Simulation summary

VTi2Pt2S10 (P-3m1), on the lattice of VSn2Pt2S10
functional: HSE06+D3(BJ)
net magnetization: 0.1 μ_B/atom

Fe3Co2Ni (C2/m), at 9 GPa
functional: HSE
net magnetization: 2.2 μ_B/atom

MgMn3Se2Te2 (P3m1, #156), same cell size and shape as MgZn3Se2Te2
functional: HSE
net magnetization: 1.9 μ_B/atom

NpRh2Ge2 (I4/mmm), +3% uniaxial strain along [001]
functional: HSE
net magnetization: 0.8 μ_B/atom